DFT-HSE06 predicts that the (010) surface of LaPd2Sn2 (C2/m) (13.6 Å film) has a DOS within ~0.2 eV of E_F of 0.421 states/eV per atom.
PBEsol+SOC predicts that a (0001) thin film of Sn3Cu2 (roughly 13 Å in thickness, outermost Sn sites occupied by Sb) has a DOS within ~0.2 eV of E_F of 0.424 states/eV per atom.
DFT-PBEsol gives SrPdAuAs2 (P4/nmm) a DOS within ~0.2 eV of E_F of 0.288 states/eV per atom, a modulus of rigidity (Hill average) of 28.46 GPa, an aggregate Young's modulus Y (VRH) of 77.57 GPa, an elastic stiffness constant C11 of 137.4 GPa, an elastic stiffness constant C12 of 62.89 GPa and an elastic stiffness constant C13 of 76.29 GPa.
r2SCAN+rVV10 predicts that tetragonal NiCo2W (100) (I4/mmm) (thickness t = 7.2 Å) has a DOS within ~0.2 eV of E_F of 1.368 states/eV per atom.
DFT-PBEsol gives the (0001) surface of TiW3 (R-3m) (3.7 Å film) (remark: doubtful) a DOS within ~0.2 eV of E_F of 0.935 states/eV per atom.
DFT-HSE06 gives orthorhombic Mn3B4 (100) (Immm) (thickness t = 5.8 Å) a DOS within ~0.2 eV of E_F of 0.239 states/eV per atom, a spin polarization around the Fermi energy of -28.01 % and a maximum local spin moment of 3.664 μ_B.
DFT-r2SCAN predicts that orthorhombic CrB (100) (thickness t = 5.8 Å) has a DOS within ~0.2 eV of E_F of 0.814 states/eV per atom.
DFT-PBEsol gives the (100) surface of PtNi2Cu5 (I4/mmm) (3.6 Å film) a DOS within ~0.2 eV of E_F of 1.242 states/eV per atom, a spin polarization around the Fermi energy of -56.79 % and a maximum local spin moment of 0.503 μ_B.